First-principles data

Te₂SeO₇(010) surface [Pmn2₁]
functional: r2SCAN+rVV10
specific surface energy: 0.3 J m-2

TaInBa₄O₈ [Cmmm]
functional: r2SCAN
lattice contribution to the thermal conductivity at room temperature, maximized over direction (Boltzmann equation, r2SCAN functional): 3.57 W/(m K)

IrSc₃Si₃(312) surface [Pnma]
functional: r2SCAN
electron work function: 4.0 eV

Ti₃CN₂ [Immm]
functional: r2SCAN
shear modulus of elasticity: 208 GPa
Young modulus: 502 GPa